Calculated properties

Sm3Sb5O12 [#217]; r²SCAN; occupation n_2p per O atom 5.0; oxygen 2p band centre (filled states only, valence band top at zero) -2.75 eV
Ca2Ir2Sn [#15]; r²SCAN; N(EF) with SOC 0.17 per eV per atom